Simulation summary

formula & symmetry & system & functional & result \\
\hline
InAlCl6 & C2 & +1% biaxial strain in the (001) plane, other dimensions held & r²SCAN+D3(BJ) & E_strained − E_unstrained 1.198 meV per atom; direction-averaged in-plane stress σip (positive for tension) 0.772 GPa \\
SrGe₂Br₆ & C2/m & - & r²SCAN+rVV10 & ⟨d⟩ from the Br site to its 3 NNs 2.893 Å \\
Ba2TlO3Br & P4/nmm & - & GAM & direction-averaged hole mass mh (harmonic mean) 0.855 mₑ \\
ordered Cd₀.₅Mg₀.₅S & Pmn2₁ & +1.2% axial strain in the [001] direction & r²SCANh & calculated lowest direct band-gap energy E_dir 3.072 eV \\